Calculated properties

Q: What does r²SCAN+rVV10 give for the band of the O-H stretch of OH bonded to Si (one mode per cell) at the reacting site after the step O-HfCl3* + iPrOH → O-HfCl2(OiPr)* + HCl (earlier: HfCl4 binds at O-H and loses Cl as HCl) on α-cristobalite SiO₂(101) surface with 4.9 single silanol groups per nm² (1.6 nm² per periodic cell) (remark: not checked against measurements; the product may have lower forms)?
A: The surface-normal component of the infrared intensity per cell is 3.5 km/mol.